Simulation summary

rock-salt RbI [Fm$\bar{3}$m] by HSE06 => calculated band gap 4.9 eV [expt.: band gap 6.1 eV (rocksalt)]
CoSb2-type RhP$_2$ by r2SCAN => calculated band gap 0.5 eV [expt.: optical gap 1.0 eV (300 K, direct, approximate)]
KTaF$_6$ [P4$_2$/mcm] by r2SCAN => calculated band gap 7.1 eV
Na$_2$ThS$_3$ [R$\bar{3}$] by HSEsol => calculated band gap 3.9 eV